Be2(CO3)F2 [Cmm2]
functional: r2SCAN
density: 1.96 g/cm³
energy above competing phases: 12 meV/atom
cohesive energy: 5.78 eV/atom

BaAu(CN)3 [P21/m]
functional: r2SCAN
density: 4.60 g/cm³
energy above competing phases: 226 meV/atom
cohesive energy: 5.58 eV/atom

Ca2TiO4 [Fd-3m]
functional: r2SCAN
density: 3.40 g/cm³
energy above competing phases: 88 meV/atom
cohesive energy: 6.19 eV/atom

K2PdBr3F3 [P3m1]
functional: r2SCAN+rVV10
density: 3.73 g/cm³
cohesive energy: 3.09 eV/atom

LiFe2N2 [P-4m2]
functional: r2SCAN
density: 4.89 g/cm³
energy above competing phases: 216 meV/atom
cohesive energy: 4.19 eV/atom

Pr2SiO4(CN2) [P-1]
functional: r2SCAN
density: 5.05 g/cm³
energy above competing phases: -27 meV/atom

double perovskite Cs2KScCl6
functional: r2SCAN+rVV10
density: 2.96 g/cm³
energy above competing phases: -5 meV/atom
cohesive energy: 3.94 eV/atom

orpiment (As2S3)
functional: r2SCAN+rVV10
density: 3.46 g/cm³
cohesive energy: 3.24 eV/atom
experiment: density = 3.46 g/cm³ (orpiment, monoclinic); As2S3 (phase not stated): cohesive energy = 3.32 eV per atom (heats of formation)

CsCaLaTe3 [Cmcm]
functional: PBE
density: 4.25 g/cm³
energy above competing phases: 134 meV/atom
cohesive energy: 3.77 eV/atom

TaNF [C2/m]
functional: r2SCAN
density: 8.44 g/cm³
energy above competing phases: 273 meV/atom
cohesive energy: 6.45 eV/atom
states at Fermi level: 0.28 per eV per atom

LaPdHg [P-62m]
functional: r2SCAN
density: 10.38 g/cm³
energy above competing phases: -20 meV/atom
cohesive energy: 3.62 eV/atom
states at Fermi level: 0.70 per eV per atom

HfNi3Sn2 [P-3m1]
functional: PBE
density: 10.30 g/cm³
energy above competing phases: 141 meV/atom
cohesive energy: 4.80 eV/atom
states at Fermi level: 0.57 per eV per atom